First-principles data

Task: estimate the DFT (r2SCAN) result for Na2AgTlBr5Cl [P1].
Answer: average distance d_avg from Br to the 4 nearest atoms 2.897 Å